Calculated properties

With HSE, we obtain for the Pt(Al) defect in alpha-Al2O3 (R-3c) (charge -1, spin 1, about C3 symmetry, nucleus: Al with 6 O at 1.84 to 2.01 Å, 2.81 Å from the atom with the most spin, mean of 3 alike) (remark: the isotropic part lacks core polarization) an aluminum-27 A-tensor principal value closest to zero of -1.76 MHz, an aluminum-27 A-tensor principal value ranked second by magnitude of -3.61 MHz and an aluminum-27 A-tensor principal value with the largest magnitude of -3.78 MHz.

Calculations on the Cr(Al) defect in wurtzite AlN (P6_3mc) (charge 0, spin 3/2, about Cs symmetry, nucleus: Al with 4 N at 1.89 to 1.90 Å, 3.11 Å from the atom with the most spin, mean of 2 alike) with HSE (remark: the isotropic part lacks core polarization) yield an aluminum-27 A-tensor principal value closest to zero of 5.08 MHz, an aluminum-27 A-tensor principal value ranked second by magnitude of 5.39 MHz and an aluminum-27 A-tensor principal value with the largest magnitude of 7.53 MHz.